First-principles data

G0W0 with the Bethe-Salpeter equation (from r²SCAN) predicts that ScAl(SH)2S2 [P1] has a lowest direct excitonic transition energy from G₀W₀ and the Bethe–Salpeter equation of 3.74 eV and a calculated Eb of the optical-gap exciton of 0.79 eV.